Calculations on CdNiTb4 (space group F-43m) with PBE yield a formation energy of -0.30 eV per atom. Calculations on sodium antimonate (NaSbO3) (space group Cmcm) with r2SCAN+D3(BJ) (remark: doubtful: it includes the strain energy of another functional's geometry) yield a formation energy of -1.82 eV per atom. Calculations on KMnPdF5 (space group Imma) with PBE+U yield a formation energy of -2.48 eV per atom. With PBEsol, we obtain for titanium orthosilicate (TiSiO4) (space group P2) a formation energy of -2.95 eV per atom. Calculations on Ge2BiSb3Te8 (space group Pm) with PBEsol yield a formation energy of -0.01 eV per atom. With r²SCAN, we obtain for Ca4RbAsO3 (space group P-6m2) a formation energy of -2.12 eV per atom. With rev-vdW-DF2, we obtain for Ti2TaC2Si (space group P3m1) (remark: doubtful: it includes the strain energy of another functional's geometry) a formation energy of -0.87 eV per atom. With MS2, we obtain for Sn5Si11 (space group Pm) (remark: doubtful: it includes the strain energy of another functional's geometry) a formation energy of 0.19 eV per atom. With PBE, we obtain for ordered Sn0.5Si0.5O2 (space group F-43m) a formation energy of -1.94 eV per atom. Calculations on TaNbCN (space group P3m1) with r²SCAN yield a formation energy of -0.47 eV per atom. Calculations on HfMoSe2Te2 (space group P2/m) with RPBE (remark: doubtful: it includes the strain energy of another functional's geometry) yield a formation energy of -0.52 eV per atom. Calculations on a sheet of Ge2SSe with LAK (remark: doubtful: it includes the strain energy of another functional's geometry) yield a formation energy of -0.06 eV per atom.